Crystal; Symmetry; System; Functional; Remark; Result
normal-density amorphous SiO2 generated by bond switching; -; one Ar atom; transition-state theory on rev-vdW-DF2 on r2SCAN+rVV10 geometries; "the same calculation in r2SCAN+rVV10 missed its lab check on average over such films; the glass is a bond-switching model; uncertain by an order of magnitude or more; this model of silica is too open, and so too permeable"; "log10 of the permeability coefficient in mol/(m·s·Pa) at infinite dilution and 25 °C, median over 5 simulation cells -32.2; log10 of the permeability coefficient in mol/(m·s·Pa) at infinite dilution and 200 °C, median over 5 simulation cells -25.6; log10 of the permeability coefficient in mol/(m·s·Pa) at infinite dilution and 400 °C, median over 5 simulation cells -22.2; log10 of the permeability coefficient in mol/(m·s·Pa) at infinite dilution and 900 °C, median over 5 simulation cells -18.7"
beta-Ga2O3; C2/m; interstitial Ga (Ga(i)), total magnetization (μB): 1 for q = +2, 0 for q = +1; HISS; "one charge is never the lowest (negative U); such barriers missed their lab check, and real ones can be far lower"; "classical electron capture barrier at charge +2 from the configuration coordinate diagram 0.00 eV; Marcus barrier for conduction-band electron capture by the +2 charge state 0.01 eV"